Calculated properties

## rock-salt RbBr (space group Fm-3m), at 2 GPa
revTPSS results
average electron effective mass: 0.37 mₑ

## Ruddlesden–Popper FeSr₂O₃F
r²SCAN results
maximum spin magnetic moment on a single atom: 3.935 Bohr magnetons

## SbBP2 (space group P3m1)
r²SCAN results
density of electronic states g(E) within roughly 0.2 eV on either side of the Fermi level: 0.237 states/eV per atom
average band velocity magnitude at EF: 12.54 10⁵ m/s

## PdPtTi₂Si₄ (space group Pm)
rVV10 results
volume: 16 Å³/atom

## In₃ScN₄ (space group Pm-3m)
GGA-PBEsol results
volume: 12 Å³/atom

## SnZnO₃ (space group R3m), +1.2% biaxial strain in the (0001) plane
LDA results
energy relative to the unstrained structure: 2.073 meV per atom
avg. in-plane stress (+ = tension): 2.591 GPa

## Ca₂BaAs₂ (space group Cmc2₁)
HSE results
computed band gap: 1.3 eV

## Ti₃ZrO₈ (space group P-4m2), -2.4% biaxial strain in the (001) plane
GGA-PBE results
strain perpendicular to the (001) plane: 3.549 %